| compound | system | functional | remark | CTL (+2/+1) relative to the m-HfO2 VBM [eV] |
|---|---|---|---|---|
| an O vacancy near the interface of monoclinic HfO2(001) on amorphous SiO2 | 0.6 Å into the amorphous SiO2 from interface 2, at a site bonded to 1 Hf + 1 Si | r²SCAN | one site in one model; a metastable level in HSE06; not converged with the cell's size; the same calculation in HSE06 missed its lab check | 3.20 |